DFT results

crystal	space group	system	theory	remark	result	expt.
Al2 Ga3 In1 N6	No. 25	C on the N site (site 2 of 4), 1 out of 12	r²SCAN+rVV10	doubtful: the moment doesn't fit the electron count, so bands are partly filled on this k-mesh	calculated widest gap near the Fermi level 1.498 eV; calculated gap between filled and empty levels 0.000 eV	-
Al1 In2 Te4	No. 121	Zn on the In site, 1 out of 8	DFT (LDA)	-	substitution energy -0.71 eV	-
C3 Ta5 Ti1	No. 146	Mo on the Ta site (site 2 of 3), 1 out of 20	DFT-r2SCAN	-	density of states within about 0.4 eV of the Fermi level 0.379 states/eV per atom	-
Heusler MnCo2Si	-	Au on the Mn site, 1 out of 8	DFT-HSE06	doubtful: the average over energy may be far from the value at the Fermi level itself, and can even change the other way	spin polarisation near the Fermi level 46.64 %	-
Au2 Ge2 Sr3 (001) surface	No. 12	film thickness 7.2 Å	optPBE-vdW	-	density of states within about 0.2 eV of the Fermi level 0.793 states/eV per atom	-
ordered Hf2Sb0.25As0.75	No. 38	-	DFT-r2SCAN	-	density of states within about 0.4 eV of the Fermi level 0.512 states/eV per atom; energy of mixing from Hf2As and Hf2Sb in the I4/mmm structure 25.07 meV/atom	-
InCrS3	-	Cl substituting for S (next to 1 Cr and 2 In) in a sheet, 1 in 12	DFT-r2SCAN	-	lattice constant a 3.728 Å; lattice constant b 6.216 Å; height between the outermost atoms 7.079 Å; mean distance from the doped site to its 3 nearest neighbours 2.780 Å; change in area per atom 0.330 %	-
Ge1 Hf1 O8 Ti2 (010) surface	No. 71	film thickness 9.7 Å	DFT-PBEsol	-	surface energy 1.07 J/m²	-
Ag1 Ca2	No. 139	Mg on the Ag site, 1 out of 9	DFT-r2SCAN	-	density of states within about 0.4 eV of the Fermi level 0.814 states/eV per atom	-
Ga1 In3 La4 O12	No. 2	-	DFT-r2SCAN	-	energy of mixing from LaInO3 and LaGaO3 in the Pnma structure 17.01 meV/atom	-
tungstenite (WS2)	No. 194	-	r²SCAN+rVV10	-	calculated widest gap near the Fermi level 1.128 eV; calculated gap between filled and empty levels 1.128 eV	band gap = 1.35 eV (indirect)
Cr1 Mo1 N4 W2	No. 187	-	DFT-PBEsol	without LO-TO splitting	highest zone-center phonon frequency 614 cm⁻¹	-
B1 Ir6 Zr2 (111) surface	No. 225	film thickness 18.6 Å	rev-vdW-DF2	-	work function 5.50 eV	-
Co2 Fe2 Mn1	No. 2	-	DFT-PBEsol	-	volume 10.9 Å³ per atom	-
Co2 Lu4 Sn5	No. 12	-	BLYP	doubtful: it includes the strain energy of another functional's geometry	formation energy -0.26 eV per atom	-
Co1 Ru1	No. 156	-	DFT-HSE06	doubtful: the cell isn't fully relaxed	density of states within about 0.4 eV of the Fermi level 0.472 states/eV per atom; spin polarisation near the Fermi level -16.89 %; largest spin moment on one atom 2.307 μB	-